Calculations on H at the Σ3 (111)[1-10] symmetric tilt grain boundary (coherent twin) in fcc Al (1.21 solute atoms per nm²) with r²SCAN (remark: this method missed its lab check; the solute's site lies off the boundary plane) yield an impurity segregation energy at its preferred segregation site, relative to its preferred site in bulk aluminum (negative if bound) of -0.03 eV.